First-principles data

Crystal, Case, Method, Remark, (+1/0) charge transition level above the a-Si3N4 VBM [eV]
N interstitial defect near the interface between SiO2 and the underlying Si3N4, "1.1 Å into the amorphous SiO2 from interface 2, bonded to 1 N + 1 Si at charge +1, bonded to 3 Si at charge -3", DFT-r2SCAN, one site in one model; a metastable level in HSE06; its depth differs with its charge; the same calculation in HSE06 missed its lab check, 0.49